First-principles data

Crystal  System  Functional  Remark  Result
reaction Ni(Me-amd)2* → Ni(Me-amd)* + Me-amd* on Ni/Si-terminated NiSi(111) precovered with 5.2 Cl per nm²  1.54 nm² cell, Me-amd: N,N'-dimethylacetamidinate  rev-vdW-DF2  this method missed its lab check on clean surfaces' barriers; the saddle has no imaginary mode on a rigid slab; the surface itself rearranges; the layer rearranges into a higher form than its reference, and a lower one may exist; the search may have missed a lower arrangement of the layer  energy of the transition state relative to the gas-phase reactant -3.80 eV; energy of the transition state less that on the clean surface, both relative to the gas 0.87 eV
reaction Ru(Me-amd)2(CO)2* → Ru(Me-amd)(CO)2* + Me-amd* on Ru(10-15) precovered with 10.6 B per nm²  1.69 nm² cell, Me-amd: N,N'-dimethylacetamidinate  rev-vdW-DF2  this method missed its lab check on clean surfaces' barriers; the surface itself rearranges; the search may have missed a lower arrangement of the layer; only an estimate, as no saddle converged  energy of the transition state relative to the gas-phase reactant -3.14 eV
bond cleavage in HCOOH* yielding COOH* and H* on the (111) facet of Ir after preadsorption of 1.9 C5H4Et per nm²  1.61 nm² surface supercell  r²SCAN+rVV10//rev-vdW-DF2  the same calculation in rev-vdW-DF2 missed its lab check on clean surfaces' barriers; any barrier to entering the layer is left out  energy of the transition state relative to the gas-phase reactant -0.28 eV
HCOOH* → HCO* + OH* step on acac-precovered Rh(211) (1.7 acac nm⁻²)  1.78 nm² cell, acac: acetylacetonate  r²SCAN+rVV10//rev-vdW-DF2  the same calculation in rev-vdW-DF2 missed its lab check on clean surfaces' barriers; any barrier to entering the layer is left out; the slab's lower magnetic state isn't used  energy of the transition state relative to the gas-phase reactant -0.68 eV
the reaction CH3OH* → CH2OH* + H* on Mo(110) precovered with 1.7 C6H6 per nm²  1.75 nm² cell  r²SCAN+rVV10//rev-vdW-DF2  the same calculation in rev-vdW-DF2 missed its lab check on clean surfaces' barriers; any barrier to entering the layer is left out  energy of the transition state relative to the gas-phase reactant -0.18 eV
the reaction Si2H6* → SiH3SiH2* + H* on Si-terminated MnP-type RhSi(011) (axes b < a < c) precovered with 4.4 CH2CHCH2 per nm²  1.58 nm² cell  RPBE//rev-vdW-DF2  the barrier may be too high, as the path starts above the reactants' lowest state; the layer rearranges into a higher form than its reference, and a lower one may exist; the saddle is mainly another motion than the bond's breaking  energy of the transition state relative to the gas-phase reactant 2.39 eV
reaction Ti(N(CH3)2)3(Cp)* → Ti(cyclo[CCHCHCHCH])(N(CH3)2)3* + H* on Si/Ti-terminated C54-TiSi2(131) (axes a < b < c)  -  optB88-vdW//rev-vdW-DF2  the same calculation in rev-vdW-DF2 missed its lab check; the barrier may be too low, as DFT didn't follow the whole path  energy of the transition state relative to the gas-phase reactant -1.97 eV
elementary step AlH(CH3)2* → Al(CH3)2* + H* on IrAl(110) (Al/Ir termination, F precoverage 9.8 nm⁻²)  1.02 nm² surface supercell  rev-vdW-DF2  this method missed its lab check on clean surfaces' barriers; the layer has a lower arrangement that the search missed; the saddle has no imaginary mode on a rigid slab; the surface itself rearranges; the layer rearranges into a higher form than its reference, and a lower one may exist; the search may have missed a lower arrangement of the layer; may include a further rebuilding of the surface  energy of the transition state relative to the gas-phase reactant -3.77 eV